First-principles data

Ag₂SnTeS₂ [No. 44], V_Ag by DD-RSH-CAM => transition level above valence band (0/-1) 0.04 eV, transition level below conduction band (0/-1) 1.19 eV
V₂O₅ [No. 12], Si_V by r2SCAN+rVV10 with HSE06 band edges => transition level above valence band (+2/+1) 1.19 eV, transition level below conduction band (+2/+1) 1.95 eV
BeGeP2 [I-42d], O on P's site by HSE06 => transition level above valence band (+1/0) 0.32 eV, transition level below conduction band (+1/0) 1.30 eV, transition level above valence band (0/-1) 1.03 eV, transition level below conduction band (0/-1) 0.59 eV
rhombohedral LaAlO₃, F_O–Hf_Al center by HSE06 => transition level above valence band (+2/+1) 5.32 eV, transition level below conduction band (+2/+1) 0.14 eV